Simulation summary

InGa$_3$N$_2$Sb$_2$ (R3m, #160), (11$\bar{2}$0) surface plane, 7.6-Å-thick slab
functional: r2SCAN meta-GGA
calculated min. direct gap: 0.301 eV

Mg$_2$Zn$_3$S$_4$Se (Cm, #8)
functional: OFR2
calculated min. direct gap: 2.241 eV

HgZnSeTe (Pmn2$_1$, #31), (100) surface plane, 4.3-Å-thick slab
functional: DFT-LDA
calculated min. direct gap: 1.877 eV

Al$_3$BP$_3$As (Pmm2, #25)
functional: DFT-LDA
calculated min. direct gap: 0.492 eV

MgZnS$_2$ (Pmn2$_1$, #31)
functional: HSE06 hybrid DFT
calculated min. direct gap: 3.854 eV

InBr$_2$ (indium(II) bromide) (Pnna, #52)
functional: HSE06 hybrid DFT
calculated min. direct gap: 3.497 eV

Sb3AsS6 (P21/m), sheet, 2 layers
functional: DFT-LDA
calculated min. direct gap: 0.487 eV

Pb$_2$Sn$_2$SeTe$_3$ (C2/m, #12), (010) surface plane, 8.9-Å-thick slab
functional: r2SCAN meta-GGA
calculated min. direct gap: 0.873 eV